compound, space group, method, remark, result
Mn2Al13, "P-1, No. 2", "r2SCAN+DMFT at 600 K with a fixed double counting, paramagnetic", -, "calculated paramagnetic-phase band gap from dynamical mean-field theory 0.0 eV; mass enhancement m*/m from DFT+DMFT 1.22; DMFT-calculated electronic heat capacity coefficient per f.u. 17.5 mJ/(mol K²); largest equal-time local moment ⟨m_z²⟩^(1/2) from dynamical mean-field theory (DMFT) 1.93 μB; largest long-time local moment (z component, paramagnetic DMFT) 0.36 μB"
Si2CO2, I41/amd, r2SCAN+rVV10, -, magnetic moment per atom 0.0 μ_B/atom
Co7Si, "Im-3m, No. 229", DFT-r2SCAN, -, incompressibility 206 GPa
VAg2As2, "P-4m2, No. 115", r2SCAN+rVV10, the magnetic order is undecided, magnetic moment per atom 0.2 μ_B/atom